Simulation summary

| crystal | symmetry | case | lab value | functional | remark | result |
|---|---|---|---|---|---|---|
| AlBa₂Ga₃O₈ | P3 | - | - | HSE06 | - | formation energy -2.51 eV/atom |
| tetragonal HfO₃Sr | I4/mcm | Co_Hf, 1 of 6 replaced | - | r²SCAN | - | net spin moment of the cell 1.002 μB; largest spin moment on one atom 0.914 μB |
| Cd₄HgS₆Zn | Cm | - | - | optB88-vdW | - | mean electron effective mass 0.10 m_e |
| AlB2-type B₂Zr(101̄1) | - | 12.9 Å thick | B2Zr (P6/mmm): work function 3.7 eV (probably effective work function, thermionic emission) | r²SCAN | - | work function 4.10 eV |
| C₂HfN₂Ti₃(110) | P4mm | 4.4 Å thick | - | HISS | - | density of states within about 0.2 eV of the Fermi level 0.238 states/eV per atom |
| GaCl | C2/m | sheet, 1 layer | - | r2SCAN+D3(BJ) | - | hole mass (harmonic mean over directions) 0.118 m_e |
| V6AlSn | Pm-3 | Zn substituting for Al, 1 in 4 | - | r²SCAN | - | lattice constant a 4.860 Å; mean distance from the doped site to its 12 nearest neighbours 2.696 Å; change in volume per atom -0.040 % |
| BrCs₂N₃ | P4/mbm | - | - | MACE-MPA-0 (machine-learned potential) | - | shear modulus (Hill average) 6.03 GPa; Young's modulus (Hill average) 15.70 GPa; elastic constant C11 25.08 GPa; elastic constant C12 14.74 GPa; elastic constant C13 3.99 GPa; elastic constant C33 24.38 GPa |
| BLa₂Pd₆Sn | C2/m | - | - | r2SCAN+D3(BJ)+SOC | - | density of states within about 0.4 eV of the Fermi level 0.462 states/eV per atom |
| BiCsN | C2/m | - | - | vdW-DF3-opt2 | - | density of states within about 0.2 eV of the Fermi level 0.558 states/eV per atom |
| Mg₂SSe₂Zn | Cmc2₁ | - | - | DD-PBE0 | - | calculated widest gap near the Fermi level 3.996 eV; calculated gap between filled and empty levels 3.996 eV |
| Ti3Pt3Ge2Si | Imm2 | - | - | MACE-MPA-0 (machine-learned potential) | - | shear modulus (Hill average) 57.11 GPa; Young's modulus (Hill average) 153.7 GPa; Poisson's ratio (Hill average) 0.346; longitudinal speed of sound in a polycrystal 5.074 km/s; transverse speed of sound in a polycrystal 2.463 km/s; elastic Debye temperature 316.3 K |
| Co₄FeZr | F4̄3m | Pt_Fe, 1 of 4 replaced | - | PBEsol | - | substitution energy -1.09 eV |
| Co₄PdSe₈ | I4̄m2 | V_Se (q = 0) (4-fold site), relative to the pure elements, supercell of 26 atoms | - | HSE06 | doubtful: it includes the strain energy of another functional's geometry | formation energy 1.92 eV |
| HfZrAg | P4/nmm | (100) surface, 6.2 Å film | - | PBEsol | - | density of states within about 0.2 eV of the Fermi level 1.121 states/eV per atom |
| Al₃As₂B₃P₄ | P3m1 | V_As (q = 0) (4-fold site), relative to the pure elements, supercell of 48 atoms | - | LDA | doubtful: it includes the strain energy of another functional's geometry | formation energy 2.04 eV |